DFT results

* Zr<sub>3</sub>Se<sub>2</sub>(100) slab (space group No. 139), 3.7 Å film: r²SCAN mean nearest-neighbour (NN) spacing 2.636 Å, slab thickness between the outermost nuclei 3.802 Å, minimum interatomic distance 2.629 Å
* Pb<sub>2</sub>Cd<sub>2</sub>S<sub>3</sub>Te (space group No. 6), Te<sub>S</sub><sup>0</sup> (site 2 of 3), 32-atom cell, from the pure elements: DFT-LDA (remark: doubtful: it includes the strain energy of another functional's geometry) formation energy E<sub>f</sub> 0.51 eV
* ErPdAsP (space group No. 129): GGA-PBEsol cell length a 3.889 Å, c-axis lattice parameter 9.464 Å, theoretical density 8.806 g/cm^3, mean nearest-neighbour (NN) spacing 2.647 Å, minimum interatomic distance 2.459 Å
* LaNi2Zn5 (space group Immm): HSE N(E) within ~0.2 eV of E<sub>F</sub> 0.431 states/eV per atom
* BaZrAs<sub>2</sub>O<sub>8</sub> (space group No. 147), Bi<sub>As</sub>, 1 in 6: HSE (remark: doubtful) calculated largest energy gap near the Fermi level 3.615 eV
* ferric arsenate (space group No. 2), Li<sub>i</sub><sup>0</sup>, 36-atom cell: vdW-DF2 (remark: doubtful) net spin magnetic moment per cell 0.160 μ_B, largest local magnetic moment (spin contribution) 3.880 μ_B
* tysonite-type bismuth fluoride(0001) slab, 7.2 Å film: HSE electron affinity χ 3.16 eV
* dicalcium manganate, (010)-oriented slab, about 14 Å thick (on the ordered crystal's own axes): PBEsol+DMFT calculated band-gap energy 1.82 eV
* CdAs2 (space group I4122), Ca substituting for Cd, 1 in 16: HSE calculated largest energy gap near the Fermi level 1.025 eV, calculated electronic gap between occupied and empty levels 1.025 eV; vs expt.: undoped CdAs2 (I4122): band gap 1.0 eV (approximate value, crystalline)
* Sc4Pd2AuGa (space group R-3m): GGA-PBEsol bulk modulus B 112 GPa
* Sc<sub>3</sub>Zn<sub>2</sub>In (space group No. 123), Ti<sub>Sc</sub> (8-fold site), 1 in 12: HSE (remark: doubtful) net spin magnetic moment per cell 0.523 μ_B
* Ni<sub>5</sub>Ge, (100)-oriented slab, about 11 Å thick: HISS (remark: doubtful) work function Φ 3.81 eV